Calculated properties

Within DFT (PBEsol), LiSn2Cl5 [P1] is found to have a wavenumber of the lowest-lying optical phonon at the Brillouin zone centre (negative if imaginary) of 28.33 cm-1, an ε<sub>∞</sub> (isotropic average) of 4.432 and a directionally averaged long-wavelength refractive index of 2.105.

Hf4Au4InGa3 [P-43m] (at 3 GPa) was studied in hybrid DFT (HSE06), where its theoretical electronic band gap equals 0.77 eV.

wurtzite BeO was studied in MACE-MPA-0 (machine-learned potential), where its ΔH<sub>f</sub> equals -2.88 eV per atom. When BeO (P63mc) is measured, the formation enthalpy is -598.7 kJ/mol, or -3.1027 eV/atom (bromellite, 298 K).

Within DFT (r2SCAN), Ga2B2AsPSb2 [C2] is found to have an electron effective mass of 0.29 m₀.

Ti2SnS5Te [P1] was studied in r²SCAN+D3(BJ), where its ΔH<sub>f</sub> equals -1.08 eV per atom.

monoclinic AlNbO<sub>4</sub> [C2/m] was studied in MACE-MPA-0 (machine-learned potential), where its ΔH<sub>f</sub> equals -2.95 eV per atom.

Within hybrid DFT (HSE06), monoclinic Cd<sub>2</sub>Hg<sub>2</sub>ZnSe<sub>5</sub> [Cm] ((001) biaxial strain, ε = -1.5%) is found to have a theoretical electronic band gap of 0.82 eV.

trigonal MgBe<sub>5</sub>S<sub>2</sub>Te<sub>4</sub> [P3m1] ([0001] axis strained uniaxially by -1.5%) was studied in DFT (PBEsol), where its wavenumber of the lowest-lying optical phonon at the Brillouin zone centre (negative if imaginary) equals 25.87 cm-1.

GeSi7 [P-4m2] (+1.5% biaxial strain in the (001) plane) was studied in DFT (LDA), where its mean atomic volume equals 20.4 Å^3/atom.

Within DFT (r2SCAN), tetragonal LaTeF [P4/nmm] (remark: without LO-TO splitting) is found to have a maximum zone-center phonon frequency (no LO-TO splitting) of 268 cm-1.

Within MS-PBEl, Ag2Ga2TeS3 [C2] is found to have a theoretical electronic band gap of 1.12 eV.

monoclinic Na<sub>2</sub>HOCl [P2<sub>1</sub>/m] was studied in r²SCAN+D4, where its ε<sub>s</sub> equals 6.0.